PBEsol on HSE06 geometries gives zirconium substituting for hafnium neighboring nitrogen substituting for oxygen in baddeleyite-type HfO₂ (charge 0, spin 1/2, on the O site with 3 Hf at a mean 2.08 Å, about C1 symmetry, nucleus: O with 3 Hf at 2.04 to 2.14 Å, 2.8 Å from the atom with the most spin) (remark: this charge is never the stable one) an isotropic ¹⁷O hyperfine constant A_iso of -7.06 MHz, a ¹⁷O dipolar hyperfine coupling T (A∥ = a_iso + 2T) of -7.04 MHz, a quadrupolar coupling constant χ of oxygen-17 of -0.70 MHz and a Voronoi atomic spin population ρ of 0.045 electrons.
HSE06 hybrid DFT predicts that nitrogen substituting for oxygen neighboring magnesium substituting for indium in bixbyite In₂O₃ [Ia-3, cubic] (most favourable atomic arrangement for each defect charge) (remark: the supercell may bias an open shell's anisotropy; not checked against measurements) has a minimum principal component of the elastic dipole tensor, charge state +1, Fermi level at the valence band maximum (positive for expansion) of -4.4 eV, an intermediate principal double-force moment of the defect (elastic dipole, positive = expansive), charge +1, Fermi level at the top of the valence band of 1.3 eV and a most positive principal value of the elastic dipole tensor for charge state +1, Fermi level pinned at the VBM (positive for an expansive defect) of 3.1 eV.
PBEsol on HSE06 geometries predicts that a vacancy on the gallium sublattice neighboring beryllium substituting for gallium in beta-Ga₂O₃ (charge -1, spin 1/2, on the Ga site with 4 O at a mean 1.84 Å and the Ga site with 6 O at a mean 2.00 Å, about C1 symmetry, nucleus: Ga with 4 O at 1.81 to 1.85 Å, 4.07 Å from the atom with the most spin) (remark: this charge is never the stable one; the ground state is unsure; the isotropic part lacks core polarization) has a gallium-69 contact hyperfine constant of 8.16 MHz and an anisotropic part (A∥ − a_iso)/2 of the ⁶⁹Ga hyperfine interaction of 1.16 MHz.
r2SCAN+rVV10 gives EtSH adsorbed on hydroxylated MgO(111), with 13.1 bridging OH per nm² (1.09 intact molecules per nm²) a net charge of the adsorbed species by Bader partitioning of -0.02 e and an adsorbate-induced shift of the vacuum level of 0.49 eV.
harmonic transition-state theory on RPBE//rev-vdW-DF2 gives WO₂Cl₂(ads) → WO₂Cl(ads) + Cl(ads) on tetragonal WSi₂(112) (Si termination, Si precoverage 14.5 nm⁻²) (in-plane cell area 1.24 nm²) (remark: the search may have missed a lower arrangement of the layer; may be too fast, as any rise to the separated fragments isn't counted) a log10 of the reaction probability per gas-surface collision at 300 °C of -3.1.
r2SCAN meta-GGA predicts that an O atom (bonded to 2 In and 2 Ga; to 2 In and 1 Ga without the defect; 3.25 Å from the defect) at an O vacancy holding one H (charge -1; as H on metal; the missing O was bonded to 2 In and 1 Ga; nearest metals Ga at 1.7 Å, In at 1.8 Å, In at 2.2 Å, Ga at 3.1 Å and Ga at 3.4 Å) in amorphous 3:2:1 indium-gallium-zinc oxide (remark: not checked against measurements; a learned potential made the glass; it may ionize in a larger cell; metals trap two of the electrons, and in HSE06 such forms are almost never as stable as charge +1; without the cell's charged background, about 0.2 eV higher per unit of positive charge; with the core hole its sign may differ) has an initial-state O 1s core-level shift (CLS) from the mean O binding energy in the defect-free film of -0.23 eV and an initial-state O 1s core-level binding energy shift relative to the same atom in the defect-free structure of -0.08 eV.
r2SCAN+rVV10//rev-vdW-DF2 gives the reaction H2O2* → OOH* + H* on Mo(110) precovered with 8.9 Cl per nm² (1.12 nm² cell) (remark: the same calculation in rev-vdW-DF2 missed its lab check on clean surfaces' barriers; an adsorbed state may be short-lived; only a state on top of the layer, and a chemisorbed one may have been missed; only an estimate, as no saddle converged; a reactant or product has no intact minimum) a forward activation barrier from the adsorbed reactant of 0.93 eV.
r2SCAN meta-GGA gives a vacancy on the zirconium sublattice neighboring phosphorus substituting for silicon in zircon-type O₄SiZr (charge -1, atom: P with 4 O at 1.50 to 1.57 Å, part of the defect) a QTAIM atomic charge of P in the ground state of 3.75 e.